DFT results

formula & system & functional & remark & minimum segregation energy over all sites, referenced to an interstitial site in bulk RuAl (negative = attractive) [eV] \\
\hline
carbon interstitial at the coincident-site interface joining RuAl(110) to the O-terminated α-quartz-type SiO$_{2}$(0001) face & 1 solute per 1.26 nm², 10:6 surface unit cell match, twist angle 0°, SiO$_{2}$ strain 1.1% and -1% & r²SCAN & not checked against measurements; an idealized interface, with no sites tried inside the SiO2; the partner has distorted; may not be fully relaxed; the host has moments that may be an artifact; the interface was relaxed in a higher electronic state & -0.74 \\